Computed values

## Au2CaSiSe2Te2 in C2
LMBJ results
remark: doubtful: the cell's symmetry or starting geometry may have kept it from a lower structure
computed minimum direct band gap: 0.559 eV

## orthorhombic CaSiO$_{3}$ in P2$_{1}$2$_{1}$2$_{1}$
HSE06 results
computed minimum direct band gap: 6.763 eV

## SrLa2PbO6 in R-3
r2SCAN+rVV10 results
computed minimum direct band gap: 3.582 eV

## trigonal TiGe$_{2}$O$_{6}$ in P$\bar{3}$1m
HSE06 results
computed minimum direct band gap: 4.132 eV

## orthorhombic AlO in Immm
WC results
computed minimum direct band gap: 2.204 eV

## rhombohedral CuYSe$_{2}$ in R$\bar{3}$m
HSE06 results
computed minimum direct band gap: 3.390 eV

## montroydite (HgO) in Pnma, (001) plane strained biaxially by +2%
rVV10 results
computed minimum direct band gap: 1.406 eV

## rhombohedral Zn$_{2}$Mg$_{3}$Se$_{2}$Te$_{3}$ in R3m
HSE06 results
computed minimum direct band gap: 1.824 eV
reciprocal of the direction-averaged inverse hole effective mass: 0.362 m0

## tetragonal PdBa$_{2}$H$_{4}$ in I4/mmm
r2SCAN0+SOC results
computed minimum direct band gap: 3.228 eV

## half-Heusler PtTiGe, +1.5% uniaxial strain parallel to [110]
HSE06 results
computed minimum direct band gap: 2.480 eV

## trigonal ZrTl$_{2}$F$_{6}$ in P$\bar{3}$m1, under an applied pressure of 7.5 GPa
HSE06 results
computed minimum direct band gap: 6.017 eV

## tetragonal Si$_{4}$C$_{3}$Ge in I$\bar{4}$2m, +1.6% uniaxial deformation along [001], cell otherwise fixed
HSE06 results
computed minimum direct band gap: 0.906 eV

## CsLiI2 in P4/nmm, -1.5% uniaxial strain along [001]
HSE06 results
computed minimum direct band gap: 5.120 eV

## monoclinic In$_{2}$SeS in Cm, +1% uniaxial strain parallel to [010]
TASK results
computed minimum direct band gap: 2.278 eV

## tetragonal K$_{3}$CsH$_{4}$ in I4/mmm, (001) plane strained biaxially by +2.4%
HISS results
computed minimum direct band gap: 4.008 eV

## trigonal TiInNaF$_{6}$ in P312
HISS results
computed minimum direct band gap: 4.617 eV
arithmetic mean of the Voigt and Reuss shear moduli: 7.22 GPa
Hill-averaged Young's modulus: 19.53 GPa
elastic stiffness coefficient c$_{11}$: 40.19 GPa
elastic stiffness coefficient c$_{12}$: 25.54 GPa
elastic stiffness coefficient c$_{13}$: 14.15 GPa

## monoclinic Sr₂ZnPbTe₄ in #10
r2SCAN+rVV10 results
computed minimum direct band gap: 1.100 eV

## In3GaSe3S in Cm, at 2 GPa
r2SCAN0 results
computed minimum direct band gap: 2.194 eV

## MgAs2O6 in P-31m, -2.4% uniaxial strain along [11-20], other dimensions held
HSE06 results
computed minimum direct band gap: 5.989 eV
uniaxial tensile stress (negative in compression): -9.928 GPa

## tetragonal InK$_{3}$Br$_{4}$ in I4/mmm, (001) plane strained biaxially by +3.6%
optB86b-vdW results
computed minimum direct band gap: 2.670 eV

## rhombohedral AlGa$_{3}$As$_{3}$P in R3m
HISS+SOC results
computed minimum direct band gap: 1.925 eV

## orthorhombic ZnAs
HSE12s results
computed minimum direct band gap: 1.489 eV

## triclinic GaAlZnSe$_{3}$Te in P1
HSE06 results
computed minimum direct band gap: 2.572 eV

## rhombohedral AgCsF$_{2}$ in R$\bar{3}$m, keeping the RbAgF$_{2}$ lattice
DD-r2SCANH+SOC results
computed minimum direct band gap: 7.710 eV

## tetragonal ZnRb$_{2}$GeSe$_{4}$ in I$\bar{4}$2m
HSE06 results
computed minimum direct band gap: 3.068 eV

## rhombohedral MoZnCdMgO$_{6}$ in R3
DD-RSH-CAM results
computed minimum direct band gap: 4.493 eV

## K2PbSTe in P21/m, +1.2% shear strain between [100] and [010]
AM05 results
computed minimum direct band gap: 1.411 eV

## monoclinic CdLi$_{2}$I$_{4}$ in C2/m
HSE06 results
computed minimum direct band gap: 3.295 eV

## monoclinic VInO$_{4}$ in P2/c, keeping the InTaO$_{4}$ lattice
MS-PBEl results
computed minimum direct band gap: 1.844 eV

## monoclinic HgSr$_{2}$O$_{2}$Cl$_{2}$ in C2/m, (001) plane strained biaxially by -0.5%
r²SCAN results
computed minimum direct band gap: 4.404 eV

## rhombohedral Zn$_{3}$Mg$_{2}$SSe$_{4}$ in R3m, (10$\bar{1}$0) plane strained biaxially by +1.6%
r2SCAN+D3(BJ) results
computed minimum direct band gap: 2.061 eV

## Be5Se2Te3 in I-4m2, at 3 GPa
HSE06 results
computed minimum direct band gap: 2.573 eV